* wurtzite GaN in P63mc, Cu on Ga's site, charge -1, spin 1/2, about Cs symmetry, nucleus: Ga with 4 N at 1.92 to 1.96 Å, 3.17 Å from the atom with the most spin, mean of 3 alike: hybrid DFT (HSE06) (remark: the isotropic part lacks core polarization) ⁶⁹Ga isotropic hyperfine coupling 15.3 MHz, Ga-69 dipolar hyperfine constant A_dip (A∥ = A_iso + 2A_dip) 2.10 MHz
* InGaZnO4 in P2/m, #10, Zn-Zn pair (Zn_Ga–Zn_Ga), Ga and Zn ordered in rows, charge -1, spin 1/2, about Cs symmetry, nucleus: Ga with 5 O at 1.88 to 2.03 Å, 4.0 Å from the atom with the most spin, mean of 2 alike: PBEsol on HSE06 geometries (remark: the isotropic part lacks core polarization) ⁶⁹Ga isotropic hyperfine coupling -6.79 MHz, Ga-69 dipolar hyperfine constant A_dip (A∥ = A_iso + 2A_dip) 0.49 MHz
* monoclinic Ga2O3, Ga vacancy defect, charge +2, spin 3/2, on the Ga site with 4 O at a mean 1.84 Å, about C1 symmetry, nucleus: Ga with 6 O at 1.90 to 2.11 Å, 1.98 Å from the atom with the most spin: DD-PBE0 on HSE06 geometries (remark: a lower, rearranged state exists; the state is in doubt; the ground state is unsure; the isotropic part lacks core polarization) ⁶⁹Ga isotropic hyperfine coupling -26.9 MHz, Ga-69 dipolar hyperfine constant A_dip (A∥ = A_iso + 2A_dip) -0.35 MHz
* zinc-blende GaP, Ga vacancy defect, charge -2, spin 1/2, about C3v symmetry, nucleus: Ga with 4 P at 2.33 to 2.40 Å, 5.8 Å from the atom with the most spin, mean of 3 alike: hybrid DFT (HSE06) (remark: the isotropic part lacks core polarization) ⁶⁹Ga isotropic hyperfine coupling 30.4 MHz, Ga-69 dipolar hyperfine constant A_dip (A∥ = A_iso + 2A_dip) 3.60 MHz
* alpha-quartz SiO2 in P3_221, #154, Ga dopant on a Si site, charge 0, spin 1/2, about C1 symmetry, nucleus: Ga with 4 O at 1.76 to 2.00 Å, part of the defect, 2.0 Å from the atom with the most spin: PBEsol on HSE06 geometries (remark: HSE06, which gave the structure, may spread the hole too far; the isotropic part lacks core polarization) ⁶⁹Ga isotropic hyperfine coupling -54.8 MHz, Ga-69 dipolar hyperfine constant A_dip (A∥ = A_iso + 2A_dip) -1.70 MHz